- CrNi4 [I4/m]: MS-B86bl DOS within ~0.4 eV of EF 1.298 states/eV per atom
- ordered MgAl0.5In1.5Se4 [R-3m]: GGA-PBEsol CBM effective mass 0.11 m_0
- Ti3Au2Ga [P4/mmm]: DFT-LDA average volume per atom 15.5 Å^3/atom
- TiBiTe2 [P-6m2]: PET-OMat-S (machine-learned potential) formation energy from the elements -0.42 eV per atom
- Sr2Pb [Fm-3m]: WC calculated minimum vertical band gap 0.466 eV
- Mg2Pt3Zn3 [Amm2]: vdW-DF2 (remark: doubtful: this method may have relaxed the cell to another structure than the given one) DOS within ~0.2 eV of EF 0.274 states/eV per atom
- Nb2Ta [C2/m], +1% strain applied along the [100] axis: r2SCAN+SOC DOS within ~0.2 eV of EF 1.393 states/eV per atom, ⟨vF⟩ 4.657 10⁵ m/s, energy relative to the unstrained structure 0.827 meV atom⁻¹, uniaxial stress σ (positive in tension) 1.360 GPa
- Rh4Ni [Immm]: MACE-MPA-0 (machine-learned potential) softest optical mode frequency at q = 0 (negative if unstable) 104.4 cm⁻¹
- MnCo2Sn3 [Cmmm]: r²SCAN magnetic moment per atom 0.76 μB per atom
- Rb2RuBr6 [Fm-3m]: r²SCAN (remark: doubtful: the run may have ended in a false, metastable or unconverged electronic or spin state) softest optical mode frequency at q = 0 (negative if unstable) -136.2 cm⁻¹
- Ag2VPO6 [C2/m], pressurized to 4 GPa: HSE calculated minimum vertical band gap 3.276 eV
- TaWSe3S [Pm], under biaxial strain of +0.75% in the (001) plane: r²SCAN DOS within ~0.2 eV of EF 0.451 states/eV per atom